Simulation summary

| compound | system | functional | remark | log10 θ_eq of the intact molecule at 250 °C, neglecting reactions |
|---|---|---|---|---|
| amorphous Si3N4 with surface densities of 4.3 NH2 and 4.3 NH per nm² | Mo(CO)6 adsorbed on a full inhibitor layer of HCOOH (bound by HCOOH + NH2* → CHO2* + NH3; 4.3 per nm²), less one molecule per cell,, 1.16 nm² cell, gas at 10 Pa | transition-state theory on optB88-vdW//r²SCAN+rVV10 | not checked against measurements; one patch of a glass that a learned potential made; the slab has a lower form; with estimated vibrations | -5.9 |
| clean Ru(0001) surface | bis(cyclopentadienyl)ruthenium adsorbed on a full inhibitor layer of aniline (bound by aniline → C6H6N* + ½ H2; 1.9 per nm²), 1.57 nm² cell, gas at 10 Pa | transition-state theory on optB88-vdW//r²SCAN+rVV10 | not checked against measurements; with estimated vibrations | -3.9 |
| amorphous SiO2 with 4.1 OH per nm² | (cyclopentadienyl)trimethoxohafnium adsorbed on a full inhibitor layer of (dimethylamino)trimethylsilane (bound by SiMe3(NMe2) + H* → SiC3H9* + C2H7N; 2.8 per nm²), less one molecule per cell,, 1.45 nm² cell, gas at 10 Pa | transition-state theory on optB88-vdW//r²SCAN+rVV10 | not checked against measurements; one patch of a glass that a learned potential made; the slab has a lower form; with estimated vibrations | -5.9 |
| amorphous Al2O3 with 7.2×10¹⁴ OH/cm² | methanethiol adsorbed, 1.11 nm² cell, gas at 10 Pa | transition-state theory on rev-vdW-DF2//r²SCAN+rVV10 | not checked against measurements; one patch of a glass that a learned potential made; the slab has a lower form | -6.2 |